{"formula": "CH3CCC(CH3)O adsorbate on the Al/Rh-terminated RhAl(110) facet", "xc": "RPBE//rev-vdW-DF2", "remark": "the same calculation in rev-vdW-DF2 missed its lab check on binding energies", "harmonic-oscillator adsorption free energy at 10 Pa, 200 °C [eV]": 0.08, "harmonic-oscillator adsorption free energy at 10 Pa, 300 °C [eV]": 0.39, "harmonic-oscillator adsorption free energy at 10 Pa, 400 °C [eV]": 0.70}
{"formula": "Co(CH2CHCH2)(CO)3 on Si-terminated CoSi2(111)", "xc": "optB88-vdW//rev-vdW-DF2", "remark": "the same calculation in rev-vdW-DF2 missed its lab check on binding energies; an adsorbed state has a lower form, perhaps behind a barrier", "harmonic-oscillator adsorption free energy at 10 Pa, 200 °C [eV]": 0.63, "harmonic-oscillator adsorption free energy at 10 Pa, 300 °C [eV]": 0.90, "harmonic-oscillator adsorption free energy at 10 Pa, 400 °C [eV]": 1.16}
{"formula": "HF adsorbed on the Cu (111) facet", "xc": "rev-vdW-DF2", "remark": "this method missed its lab check on binding energies", "harmonic-oscillator adsorption free energy at 10 Pa, 200 °C [eV]": 0.72, "harmonic-oscillator adsorption free energy at 10 Pa, 300 °C [eV]": 0.90, "harmonic-oscillator adsorption free energy at 10 Pa, 400 °C [eV]": 1.07}
{"formula": "AlCl adsorbed on Al/Co-terminated CoAl(110)", "xc": "rev-vdW-DF2", "remark": "this method missed its lab check on binding energies", "harmonic-oscillator adsorption free energy at 10 Pa, 200 °C [eV]": -1.81, "harmonic-oscillator adsorption free energy at 10 Pa, 300 °C [eV]": -1.57, "harmonic-oscillator adsorption free energy at 10 Pa, 400 °C [eV]": -1.34}
{"formula": "SiH2Br2* on Si-terminated t-MoSi2(112)", "xc": "r2SCAN+rVV10//rev-vdW-DF2", "remark": "the same calculation in rev-vdW-DF2 missed its lab check on binding energies", "harmonic-oscillator adsorption free energy at 10 Pa, 200 °C [eV]": 0.75, "harmonic-oscillator adsorption free energy at 10 Pa, 300 °C [eV]": 1.00, "harmonic-oscillator adsorption free energy at 10 Pa, 400 °C [eV]": 1.24}
{"formula": "N2 on Si-terminated NiSi2(111)", "xc": "optB88-vdW//rev-vdW-DF2", "remark": "the same calculation in rev-vdW-DF2 missed its lab check on binding energies", "harmonic-oscillator adsorption free energy at 10 Pa, 200 °C [eV]": 0.74, "harmonic-oscillator adsorption free energy at 10 Pa, 300 °C [eV]": 0.91, "harmonic-oscillator adsorption free energy at 10 Pa, 400 °C [eV]": 1.08}
{"formula": "IrCp(CO)2 adsorbed on Si-terminated IrSi(011) (axes b < a < c)", "xc": "optB88-vdW//rev-vdW-DF2", "remark": "the same calculation in rev-vdW-DF2 missed its lab check on binding energies", "harmonic-oscillator adsorption free energy at 10 Pa, 200 °C [eV]": -0.56, "harmonic-oscillator adsorption free energy at 10 Pa, 300 °C [eV]": -0.25, "harmonic-oscillator adsorption free energy at 10 Pa, 400 °C [eV]": 0.05}
{"formula": "chd adsorbed on Si-terminated tetragonal WSi2(112)", "case": "chd: 1,3-cyclohexadiene", "xc": "optB88-vdW//rev-vdW-DF2", "remark": "the same calculation in rev-vdW-DF2 missed its lab check on binding energies", "harmonic-oscillator adsorption free energy at 10 Pa, 200 °C [eV]": -0.70, "harmonic-oscillator adsorption free energy at 10 Pa, 300 °C [eV]": -0.41, "harmonic-oscillator adsorption free energy at 10 Pa, 400 °C [eV]": -0.13}
{"formula": "CH3NCH2 adsorbate on the Al/Ir-terminated IrAl(110) facet", "xc": "RPBE//rev-vdW-DF2", "remark": "the same calculation in rev-vdW-DF2 missed its lab check on binding energies", "harmonic-oscillator adsorption free energy at 10 Pa, 200 °C [eV]": 0.76, "harmonic-oscillator adsorption free energy at 10 Pa, 300 °C [eV]": 1.04, "harmonic-oscillator adsorption free energy at 10 Pa, 400 °C [eV]": 1.32}
{"formula": "BH3 adsorbed on the Co (0001) facet", "xc": "rev-vdW-DF2", "remark": "this method missed its lab check on binding energies", "harmonic-oscillator adsorption free energy at 10 Pa, 200 °C [eV]": -1.15, "harmonic-oscillator adsorption free energy at 10 Pa, 300 °C [eV]": -0.91, "harmonic-oscillator adsorption free energy at 10 Pa, 400 °C [eV]": -0.66}
{"formula": "HI adsorbed on the Mo (111) facet", "xc": "r2SCAN+rVV10//rev-vdW-DF2", "remark": "the same calculation in rev-vdW-DF2 missed its lab check on binding energies", "harmonic-oscillator adsorption free energy at 10 Pa, 200 °C [eV]": 0.15, "harmonic-oscillator adsorption free energy at 10 Pa, 300 °C [eV]": 0.37, "harmonic-oscillator adsorption free energy at 10 Pa, 400 °C [eV]": 0.59}
{"formula": "AlCl2I on Al-terminated Al3Ta(110)", "xc": "optB88-vdW//rev-vdW-DF2", "remark": "the same calculation in rev-vdW-DF2 missed its lab check on binding energies", "harmonic-oscillator adsorption free energy at 10 Pa, 200 °C [eV]": -1.07, "harmonic-oscillator adsorption free energy at 10 Pa, 300 °C [eV]": -0.80, "harmonic-oscillator adsorption free energy at 10 Pa, 400 °C [eV]": -0.53}